First-principles data

compound; space group; case; theory; remark; result
indium(III) fluoride; R-3c; F vacancy (VF), in the growth limit that most favours this defect; r²SCAN with HSE06 band edges; -; formation energy with Fermi level in mid gap -0.76 eV
V3Ba5O12F apatite; -; (0001) slab, half a plane of Ba termination above 3 O, from the bulk band edges; HSE06; -; ionization potential 6.43 eV
PbFCl-type lanthanum fluoride sulfide; -; (100) slab, half a plane of LaSF termination above LaSF, from the bulk band edges; HSE06; -; electron affinity 3.66 eV
nickel hexafluoroantimonate; P-1; (011) slab, F termination above F and F; r²SCAN+U+rVV10; -; surface energy 0.31 J/m²
layered perovskite Ti2Ca3O7; -; Cl dopant on an O site (ClO), Wyckoff position 8b at (0.2, 0.19, 0.52); r²SCAN with HSE06 band edges; -; "transition level above valence band (+1/0) 4.06 eV; transition level below conduction band (+1/0) 0.00 eV"
lead zirconate titanate 50/50; P4mm; interstitial H atom (H_i); r²SCAN with HSE06 band edges; -; "zero phonon line (hole capture at charge 0) 2.85 eV; relaxation energy (hole capture at charge 0) 0.80 eV; mean phonon energy (hole capture at charge 0) 83 meV; lower bound on the Huang Rhys factor (hole capture at charge 0) 9.6; classical barrier to nonradiative capture (hole capture at charge 0) 1.32 eV; emission peak if radiative (hole capture at charge 0) 2.05 eV"
tetragonal strontium zirconium oxide; I4/mcm; (110) slab, Sr2O2 termination above O, from the bulk band edges; HSE06; -; ionization potential 5.30 eV
zinc-blende gallium(III) arsenide; F-43m; B–B defect pair (BGa–BGa); HSE06; -; "binding energy (positive if they attract) (Fermi level at the valence band's top) -0.15 eV; binding energy (positive if they attract) (Fermi level at mid-gap) -0.15 eV; binding energy (positive if they attract) (Fermi level at the conduction band's bottom) -0.15 eV; binding energy (positive if they attract) (between neutral defects) -0.15 eV"
barium diazide; P21/m; (101) slab, 2 N termination above N, from the bulk band edges; HSE06; -; ionization potential 7.42 eV
GaCoV6; Pm-3; (110) slab, half a plane of CoGa termination above 2 V; r²SCAN; -; work function 4.34 eV
hP12-tungsten diboride; P63/mmc; dilute vanadium dopant on a W site; r²SCAN; with a chemical potential of -0.51 eV for the replaced atom; heat of solution from its element -1.84 eV
AlGaAg2Y4; R-3m; (0001) slab, Y termination above Ga; r²SCAN; -; work function 2.57 eV
W8Sn5O22; P63/m; S dopant on an O site (SO), crystallographic site 2a located at 0, 0, 0.25; r²SCAN with HSE06 band edges; -; "unpaired electrons (charge +2) 0.00; unpaired electrons (charge +1) 1; unpaired electrons (charge 0) 0.00"
ZrSe2; P-3m1; -; r²SCAN+rVV10; -; "calculated layer band gap 0.82 eV; calculated layer least direct gap 1.43 eV"
polar orthorhombic hafnium dioxide; Pca21; Ta–Zr defect pair (TaHf–ZrHf); PBE0; -; "metastable transition level above valence band (-1/-2) 5.71 eV; metastable transition level above valence band (-2/-3) 5.62 eV"
LaV0.125Sc0.875O3; Pnma; disordered solid solution; r²SCAN+U; -; volume 13.2 Å³ per atom